Calculated properties

| Compound | Symmetry | Case | Functional | Remark | Result |
|---|---|---|---|---|---|
| HfZrO4 | Pc | Sc on Hf's site next to interstitial H, polar orthorhombic phase, Hf and Zr in alternate (001) planes, charge +1, spin 1/2, about C1 symmetry, nucleus: O with 2 Hf at 2.02 to 2.23 Å and 1 Zr at 2.17 Å, 2.57 Å from the atom with the most spin | r²SCAN on HSE06 geometries | in a test radical the isotropic part was over 25% off the all-electron value | isotropic hyperfine parameter a for ¹⁷O -21.0 MHz; uniaxial hyperfine constant b of the oxygen-17 nucleus (A∥ = a + 2b) -19.7 MHz |
| the reaction Co(Me-amd)* → Co* + Me-amd* on Co(0001) | - | Me-amd: N,N'-dimethylacetamidinate | RPBE//rev-vdW-DF2 | this method puts whole depositions too far uphill | ΔE of reaction with adsorbates at infinite separation 0.01 eV |
| the reaction Ru(CH2CHCHCH2)(PhEt)* → Ru(CH2CHCHCH2)* + PhEt* on Ru(10-15) precovered with 5.9 NH per nm² | - | 1.69 nm² cell, PhEt: ethylbenzene | harmonic transition-state theory on RPBE//rev-vdW-DF2 | the layer rearranges into a higher form than its reference, and a lower one may exist; the barrier may be far too high, as the path may not begin at the reactant's lowest pose; the search may have missed a lower arrangement of the layer; may be too fast, as any rise to the separated fragments isn't counted; the reactant is unbound in this method, so this means little | log10 of the rate constant of the forward reaction in s⁻¹ at 200 °C 6.7; log10 of the rate constant of the forward reaction in s⁻¹ at 300 °C 7.8; log10 of the rate constant of the forward reaction in s⁻¹ at 400 °C 8.6 |
| zinc-blende SiGe | F-43m | P on Ge's site next to P on Si's site, an ordered alloy, charge +1, spin 1/2, about C3v symmetry, nucleus: P with 3 Si at 2.30 Å, part of the defect, 2.68 Å from the atom with the most spin | r²SCAN on HSE06 geometries | the isotropic part lacks core polarization | A$_{iso}$(³¹P) 861 MHz; axial hyperfine parameter b of phosphorus-31 (with A∥ = a + 2b) 88.1 MHz |
| one Re atom on a substrate-free 1T-PtS$_{2}$ single layer with an isolated S vacancy in the upper atomic plane of S | - | where it lands from below | r²SCAN+rVV10 | - | net atomic charge of Re from Bader analysis 0.84 e; μ_Re (Hirshfeld) 3.63 Bohr magnetons; total spin moment M$_{tot}$ 5 Bohr magnetons; closest Re–S distance 2.34 Å |
| an O vacancy near the interface of amorphous La2O3 on amorphous HfO2 | - | 5.2 Å into the amorphous HfO2 from interface 2, at a site bonded to 3 Hf | HSE | one site in one model; this method missed its lab check | 177Hf isotropic hyperfine interaction at the main spin-bearing atom, charge state +1 150.5 MHz |
| Ti5Si3 | P63/mcm | Rh migration by the vacancy mechanism, on Ti's site, paired with a vacancy of Ti | RPBE on r²SCAN geometries | not checked against measurements | impurity–vacancy binding energy (positive if attractive) 0.27 eV |
| single Si vacancy on MoSi$_{2}$(103) (C11b phase, Mo/Si termination) | - | ideal cut | r²SCAN | this method missed its lab check on pure metals' adatoms; may include the magnetism of the slab's underside; uses lower magnetic states in which it wasn't relaxed; this ideal face wouldn't be stable in equilibrium | migration energy barrier in the [010] direction 0.98 eV; hopping barrier across [010] 1.86 eV |
| reaction Al(Me-amd)Cl2* → Al(Me-amd)Cl* + Cl* on Al-terminated NiAl(100) | - | Me-amd: N,N'-dimethylacetamidinate | harmonic transition-state theory on rev-vdW-DF2 | this method missed its lab check on barriers | log10 of the rate constant of the forward reaction in s⁻¹ at 200 °C 8.3; log10 of the rate constant of the forward reaction in s⁻¹ at 300 °C 9.2; log10 of the rate constant of the forward reaction in s⁻¹ at 400 °C 9.8; log10(k$_{rev}$/s⁻¹) at 300 °C, per site at unit coverages 8.0; log10 of the reactive sticking coefficient at 300 °C 0.0 |
| V_O defect in the vicinity of the interface between a-Al$_{2}$O$_{3}$ and the (001) surface of SnO | - | 2.7 Å into the SnO from interface 1 | TASK | one site in one model; shallow levels aren't counted; includes a wider rearrangement of the stack; a lower state of another sort isn't counted | stable charge state across the SnO band gap 2 e |
| adsorbed TiBr$_{4}$ on the Si-terminated (111) surface of C54-phase TiSi$_{2}$ at a N(CH$_{3}$)$_{2}$ precoverage of 3.7 nm⁻² | - | 1.36 nm² cell | RPBE//rev-vdW-DF2 | the same calculation in rev-vdW-DF2 missed its lab check on clean surfaces; an adsorbed state may be short-lived | adsorption energy, with more negative values meaning stronger binding 0.01 eV |
| reaction [Fe(C$_{5}$H$_{7}$O$_{2}$)(H$_{2}$O)$_{4}$]⁺ ⇌ [Fe(C$_{5}$H$_{7}$O$_{2}$)(OH)(H$_{2}$O)$_{2}$] + H$_{2}$O + H⁺ in aqueous solution | - | ligand, in any protonation state: acetylacetonate | LC-ωPBE-D3(BJ)/SMD//B3LYP-D4 with no outer waters and a literature proton hydration energy | the same calculation in ωB97M-V/SMD missed its lab check; the method's mean absolute error on like measurements is 4.1 log units | negative base-10 logarithm of the acid dissociation constant at 25 °C 11.5 |
| baddeleyite (ZrO$_{2}$) | - | W$_\text{Zr}$ center, charge 0, spin 1, about C1 symmetry, nucleus: W with 7 O at 2.02 to 2.20 Å, part of the defect and with the most spin | HSE | - | Voronoi spin population of the atom 1.510 electrons; PAW-sphere s spin population of the atom 0.071 electrons; integrated p spin density inside the atomic PAW sphere 0.006 electrons; atomic d spin population ρ$_{d}$ (PAW sphere) 1.433 electrons; f-projected spin magnetization within the atom's PAW sphere 0.001 electrons |
| gaseous SiF3(iPr-amd) | - | name: (N,N'-diisopropylacetamidinato)trifluorosilane | binary-encounter-Bethe (BEB) theory on G0W0 levels//ωB97X-D3(BJ) | this method missed its lab check | peak total electron-impact ionisation cross-section 31.1 Å² |
| rhombohedral Sb$_{2}$Te$_{3}$ | - | B$_\text{Te}$ center, on the 6c site with 3 Sb neighbours at a mean 3.00 Å | r²SCAN+rVV10 with HSE06 band edges + a hydrogenic model with r²SCAN's band mass | an unsure finite-size correction; spin-orbit coupling matters here, and is left out; this method missed its lab check | (0/-) thermodynamic transition level above the valence band edge 0.00 eV; (0/-) thermodynamic transition level below the conduction band edge 0.43 eV |
| product complex of the gas-phase reaction Hf(CH3O)(MeCp)2(CH3) + SiH(NH2)3 → HfH(CH3O)(MeCp)(CH3) + Si(NH2)3(cyclo[C(CH3)CHCHCHCH]) | - | singlet; second reactant: a molecular model of a hydride on nitride; surface modeled: silicon nitride | ωB97X-D3(BJ) | - | entropy difference ΔS vs. free reactants (298 K, 1 bar) -199.6 J/(mol K); d(Hf–N) of the shorter extra bond linking the two reactants 2.43 Å; Hf–N Mayer bond order (shorter extra bond linking the reactants) 0.34; Hf–N bond length for the longer additional bond between the two reactants 2.47 Å; Hf–N Mayer bond order (longer extra bond linking the reactants) 0.33; length of the additional Hf-Si bond between the two reactants 3.11 Å |
| a shorted capacitor of polar (Pca21) Hf0.5Zr0.5O2 (001) between N-ended TiN(111) electrodes | - | 8 cation planes thick, ordered alloy, rock-salt TiN strained to fit the film, abrupt single-domain model, polarization counted from cubic fluorite | TASK on r²SCAN+rVV10 geometries | not checked against measurements; an electrode reconstructed | out-of-plane electric field in the film (negative when opposite to the polarization) 9.2 MV/cm |
| gas-phase dissociation CrO2Et2⁻ → CrO2Et + C2H5⁻ | - | - | ωB97M-V//ωB97X-D3(BJ) | not checked against measurements; the double hybrid and the other functionals disagree; unsure, as CCSD(T) disagrees | ΔE$_{diss}$(0 K) 4.71 eV |
| boron-doped amorphous silica (4 B per 15 Si, Si$_{30}$B$_{8}$O$_{72}$ supercell) | - | reaction B-O + H2 → B-H + H-O of one molecule with one B-O bond, mean over 3 typical bonds | r²SCAN on r²SCAN+rVV10 geometries | barely checked against measurements; the glass is a bond-switching model; probably about 0.2 eV too low, to judge by coupled cluster on molecules; at some sites the attacked bond doesn't fully break | barrier height ΔE‡ relative to the infinitely separated molecule and glass 2.14 eV; activation barrier ΔE‡ referenced to the molecule's most stable precursor state at the bond 1.95 eV |
| hexagonal TaB$_{2}$ | P6/mmm, no. 191 | Mn$_\text{Ta}$ center | r²SCAN | not checked against measurements; the ideal crystal is unstable in this method | dissolution energy of Mn with elemental bulk Mn and Ta as reference states 0.66 eV |
| Rh(111) (clean) | - | band of the rock of CH3 bonded to Si (the higher in wavenumber of 2 such; 3 modes per cell) at the reacting site after the step SiMe3(NMe2) → SiMe3* + NMe2*, 1.0 nm² cell | r²SCAN+rVV10 | not checked against measurements; the product may have lower forms | integrated IR absorption intensity per cell, polarised along the surface normal 50 km/mol |
| wurtzite AlN | P6$_{3}$mc, no. 186 | Si$_\text{Al}$–Y$_\text{Al}$, charge +1, C1 symmetry, atom: the defect's Si, with 4 N as neighbours | r²SCAN | - | Einstein wavenumber ν̃_E in the stiffest direction with the remaining atoms held fixed 588 cm^-1; Einstein wavenumber along the intermediate principal axis (all other atoms fixed) 559 cm^-1; ν̃_E (softest axis, all other atoms fixed) 529 cm^-1 |
| cleavage of the Hf–O bond by H$_{3}$PO$_{4}$ in water for the Hf(OH)$_{3}$-OHf(OH)$_{3}$ cluster model of HfO$_{2}$ | - | 2 further explicit waters, etchant at 1 mol/L, a path on which the metal first binds the new group | LC-ωPBE-D3(BJ)/SMD//B3LYP-D4 | this method missed its lab check; the change with temperature is unreliable; the metal has fewer neighbors than in many solids, so may react far more easily than its film; the metal may hold too few waters; ωB97M-V's barriers on metals are below measured ones; forms with a further bridge, which can be much lower, were left out | common logarithm of the transition-state theory (TST) rate per bond per second in 1 molar etchant at 80 °C 5.4; common logarithm of the transition-state theory (TST) rate per bond per second in 1 molar etchant at 160 °C 6.8 |
| 2H-MoTe2 | P63/mmc | Bi on Mo's site | r²SCAN+rVV10 with HSE06 band edges | a charge may not be stable; this method missed its lab check | lowest stable charge state q -2 e |